DFT results

zinc-blende GaP, Al in an interstitial position, in the lowest-lying minimum on its diffusion path by r2SCAN meta-GGA (remark: not checked against measurements) -> diagonal component of the isotropic elastic dipole tensor, P_11 = P_22 = P_33 (charge state +3, E_F at VBM, positive for lattice expansion) 12.5 eV
single Rh adatom at a B-type step on Rh(111) with Co in every other edge site by transition-state theory on PBEsol (remark: the same calculation in r2SCAN+rVV10 missed its lab check on barriers; the added element's arrangement is assumed; the prefactor is assumed, and may be tenfold off; only a scale, as the barrier is under 3 kT) -> per-path rate constant for interlayer exchange down the step at 400 °C 1.2e+11 s⁻¹
adsorbed O₂ on Ru(101̄5) by rev-vdW-DF2 (remark: this method missed its lab check on binding energies; some starts fell apart, so it may be short-lived) -> Gibbs free energy change on adsorption (harmonic) at 200 °C and 10 Pa -1.65 eV, Gibbs free energy change on adsorption (harmonic) at 300 °C and 10 Pa -1.41 eV, Gibbs free energy change on adsorption (harmonic) at 400 °C and 10 Pa -1.17 eV
lead zirconium titanium oxide (Pb₂ZrTiO₆) [R3m, no. 160], Mo at the Ti position by HSE06 hybrid DFT (remark: a charge may not be stable; less sure for a partly filled d or f shell; the carriers may be the host's own; the host's gap is unsure) -> charge-state transition level (−/2−) referenced to the VBM 2.94 eV, charge-state transition level (−/2−) under the CBM 0.99 eV
tantalum carbide (TaC) [Fm3̄m, no. 225], H interstitial migration, over-barrier hopping only, P_H₂ = 1 bar, extrapolated from the dilute limit, compound precipitation ignored by r2SCAN + harmonic transition-state theory (remark: not checked against measurements) -> log₁₀ of the permeability Φ (atoms m⁻¹ s⁻¹) at 100 °C -15.9, log₁₀ of the permeability Φ (atoms m⁻¹ s⁻¹) at 400 °C -0.2, log₁₀ of the permeability Φ (atoms m⁻¹ s⁻¹) at 800 °C 7.2
Al [Fm-3m] by rev-vdW-DF2 -> minimum Al-Al distance 2.859 Å
t-Hf₀.₅Zr₀.₅O₂ (110) slab in vacuum (P42/nmc, 6 cation layers), indexed on a 3.6 × 3.6 × 5.2 Å cell, Hf and Zr in alternate planes, at +1.5% biaxial strain, bare, held to its symmetry by r2SCAN on r2SCAN+rVV10 geometries (remark: not checked against measurements; keeps its phase only while its symmetry is held) -> E_surf (mean of both faces, relative to the equally strained crystal) 2.0 J m⁻², energy with respect to strain-free monoclinic bulk (P21/c) 692.7 meV per cation, vacuum-level difference ΔE_vac between the two sides (absolute value) 0.00 eV
surface decomposition of CH₃CH(CH₃)NH* to CH₃CH(CH₃)N* + H* on the Si termination of CoSi₂(111) by r2SCAN+rVV10//rev-vdW-DF2 (remark: not checked against measurements) -> reaction energy with each species adsorbed separately 0.79 eV